Task: estimate the r2SCAN+rVV10 result for hexagonal FeHo6Sb2 (No. 189).
Answer: CIE 1976 lightness 70, CIE a* 2, CIELAB b* 4 and C*ab 5

Q: What does r²SCAN give for Sr2LaNi4Ga2 (C2/m)?
A: The ΔHf is -0.32 eV per atom.

Task: estimate the r2SCAN+rVV10 result for trigonal SnInCsBr6 (No. 149).
Answer: average Bader volume per Cs atom 40.1 Å3, average Bader volume per In atom 15.2 Å3, average Bader volume per Sn atom 23.9 Å3 and average Bader volume per Br atom 41.2 Å3

Task: estimate the r²SCAN result for rhombohedral Zn4KP3 (No. 166).
Answer: modulus of elasticity in shear 36.0 GPa, Young's modulus 89.1 GPa, Poisson ratio 0.24, density 4.10 g cm⁻³, bulk modulus 54.1 GPa and universal anisotropy index A^U 0.64

Task: estimate the r²SCAN result for tetragonal Fe2CaSr4O6S2 (No. 115).
Answer: VB1–VB2 splitting in the spin channel of the VBM 0.00 eV

Task: estimate the r2SCAN+rVV10 shifted to the HSE06 gap result for C16H26Cl2N2O16 (P-1).
Answer: photon energy at which the direct absorption coefficient reaches 1 μm⁻¹ 3.97 eV, theoretical offset of the absorption onset above the band gap 0.08 eV, photon energy at which the direct absorption coefficient reaches 10 μm⁻¹ 4.29 eV, coefficient of direct absorption for 589 nm light 0.00 per μm and ideal solar cell efficiency for a 0.5 μm thick absorber with direct absorption only 0.0 %

Q: What does r²SCAN give for cubic SnTiSr2O6 (No. 225)?
A: The ΔE(VB1–VB2) is 0.00 eV.

Task: estimate the r2SCAN+rVV10 result for Sr2BrCl3 (Amm2).
Answer: electron band mass 0.45 m0

Task: estimate the r²SCAN result for Y2RhPtIn4 (Amm2).
Answer: reflectance at 450 nm 50 %, reflectance at 550 nm 50 %, reflectance at 633 nm 53 % and reflectance at 650 nm 54 %

Task: estimate the r2SCAN+U result for tetragonal MnGe2O6 (No. 136).
Answer: depth of the opposite-spin VBM below the overall VBM 0.11 eV and fully spin-polarised energy range at the bottom of the conduction band 0.64 eV

Q: What does r²SCAN give for monoclinic Co2Mn (No. 12)?
A: The shortest Co–Co bond length is 2.43 Å and the NN Mn–Co separation is 2.50 Å.

Task: estimate the r2SCAN+rVV10 result for monoclinic C14H12CuN8S2 (No. 15).
Answer: incompressibility 17 GPa

Q: What does r²SCAN give for MgSn(PO4)2 (C2/m)?
A: The ΔE(VB1–VB2) is 0.43 eV.

Q: What does r²SCAN give for tetragonal SnMg4Sb (No. 123)?
A: The elastic stiffness constant C11 is 50.8 GPa, the elastic stiffness constant C12 is 40.0 GPa, the elastic stiffness constant C13 is 33.9 GPa, the elastic stiffness constant C33 is 53.9 GPa, the elastic stiffness constant C44 is 2.2 GPa and the elastic stiffness constant C66 is 10.8 GPa.

Task: estimate the r²SCAN result for Mg2PtZn (Cmcm).
Answer: magnitude of CQ(Zn) 31.4 MHz and highest zero-field quadrupole resonance frequency of the Zn nuclei 8.94 MHz

Task: estimate the r²SCAN result for Rb2KNpF6 (P21/c).
Answer: magnitude of the Np spin magnetic moment with spin-orbit coupling 3.30 μ_B and net spin magnetisation including spin-orbit coupling 3.88 μB per formula unit

Q: What does r²SCAN give for tetragonal Au2Mn (No. 139)?
A: The mean imaginary part of the interband dielectric function from 800 to 2500 nm is 13.

Q: What does r2SCAN+U+rVV10 give for CuAmBr6 (C2/m)?
A: The site-resolved magnetic moment (Cu) is -0.48 μ_B and the site-resolved magnetic moment (Am) is 5.45 μ_B.

Task: estimate the r²SCAN result for Ba3SrY2Sb2O12 (R3).
Answer: electric field gradient Vzz at Sr 1.91 ×10²¹ V/m², electric field gradient asymmetry η at the strontium nucleus 0.01, magnitude of CQ(Sr) 14.1 MHz and highest zero-field quadrupole resonance frequency of the Sr nuclei 2.35 MHz

Q: What does r2SCAN+rVV10 give for trigonal RuLi2Br6 (No. 162)?
A: The mh (∥ ab) is 2.7 m0 and the hole effective mass along the c axis is 2.3 m0.

Q: What does r2SCAN+rVV10 give for Y2OTe2 (C2/m)?
A: The NN Y–O separation is 2.29 Å and the NN Y–Te separation is 3.04 Å.

Q: What does r2SCAN+rVV10 give for triclinic NpBrCl4 (No. 2)?
A: The magnitude of the Np spin magnetic moment with spin-orbit coupling is 1.99 μ_B and the net spin magnetisation including spin-orbit coupling is 1.89 μB per formula unit.

Task: estimate the r²SCAN result for SrLa2Cu2O6 (I4/mmm).
Answer: elastic stiffness constant C11 268 GPa, elastic stiffness constant C12 86.3 GPa, elastic stiffness constant C13 81.6 GPa, elastic stiffness constant C33 235 GPa, elastic stiffness constant C44 55.7 GPa and elastic stiffness constant C66 78.2 GPa

Q: What does r²SCAN give for orthorhombic Ta2FeSrN4 (No. 63)?
A: The ΔHf is -1.01 eV per atom.

Q: What does r²SCAN give for Sr3Cu2Si2 (C2/m)?
A: The resistivity × MFP, worst axis is 61.9 ×10⁻¹⁶ Ω m².

Task: estimate the r2SCAN+rVV10 result for trigonal In3TeI7 (No. 156).
Answer: average Bader volume per In atom 18.3 Å3, average Bader volume per Te atom 40.7 Å3 and average Bader volume per I atom 45.2 Å3

Q: What does r²SCAN give for orthorhombic Rh2VTi3 (No. 65)?
A: The mean atomic volume is 14.7 Å³/atom.

Q: What does r²SCAN give for orthorhombic Al3PtRu2 (No. 65)?
A: The mean atomic volume is 13.5 Å³/atom.

Task: estimate the r²SCAN result for trigonal ZnCu2O4 (No. 156).
Answer: mean atomic volume 10.1 Å³/atom

Task: estimate the r2SCAN+rVV10 shifted to the HSE06 gap result for monoclinic Zn2Cs2S3 (No. 12).
Answer: photon energy at which the direct absorption coefficient reaches 1 μm⁻¹ 3.24 eV, theoretical offset of the absorption onset above the band gap 0.19 eV, photon energy at which the direct absorption coefficient reaches 10 μm⁻¹ 4.34 eV, coefficient of direct absorption for 589 nm light 0.00 per μm and ideal solar cell efficiency for a 0.5 μm thick absorber with direct absorption only 2.7 %

Q: What does r²SCAN give for orthorhombic GaAu5Mg2 (No. 55)?
A: The mean imaginary part of the interband dielectric function from 800 to 2500 nm is 42.

Q: What does r2SCAN+U give for triclinic FeRbSbF6 (No. 1)?
A: The ΔHf is -2.60 eV per atom.